Computed values

Task: estimate the r2SCAN-D4//ωB97X-D3(BJ) result for the reactant complex of the gas-phase ligand exchange Cu(acac)2 + Al(CH3)3 → Cu(acac)(CH3) + Al(acac)(CH3)2 (doublet; acac: acetylacetonate) (remark: not checked against measurements).
Answer: relative enthalpy at 298 K (vs. separated reactants) -91.3 kJ mol⁻¹